Calculated properties

r²SCAN+D3(BJ) gives LaYMg5Cd (P4/mmm) a mean density of states in a window of roughly ±0.4 eV centred on EF of 0.409 states/eV per atom and a LaYCd₆–LaYMg₆ mixing energy (P4/mmm endmembers as reference) of 9.155 meV per atom.
PBEsol predicts that Y₄N₃ (Pm3̄m, #221) has a mean density of states in a window of roughly ±0.4 eV centred on EF of 0.339 states/eV per atom.
r²SCAN+D4 predicts that CaMg₂Zn₉ (C2/m, #12) has a mean density of states in a window of roughly ±0.4 eV centred on EF of 0.275 states/eV per atom.
optB88-vdW gives NbMo₃S₄Se₄ (P6̄m2, #187) a mean density of states in a window of roughly ±0.4 eV centred on EF of 0.225 states/eV per atom.
TM predicts that Au_{Ag} in SrAgSi (I4̄m2, #119) (1 in 10) has a mean density of states in a window of roughly ±0.4 eV centred on EF of 0.545 states/eV per atom.
PBEsol gives Ti₄CuBi₂ (I4/mcm, #140) a mean density of states in a window of roughly ±0.4 eV centred on EF of 1.235 states/eV per atom.
r2SCAN gives Mg₇Zn₂Al₂ (C2/m, #12) a mean density of states in a window of roughly ±0.4 eV centred on EF of 0.351 states/eV per atom.
r²SCAN+rVV10 gives CoNiCu₂ (P6̄m2, #187) a mean density of states in a window of roughly ±0.4 eV centred on EF of 0.760 states/eV per atom, a degree of spin polarisation around EF of -50.30 % and a largest atomic spin magnetic moment of 1.938 μ_B.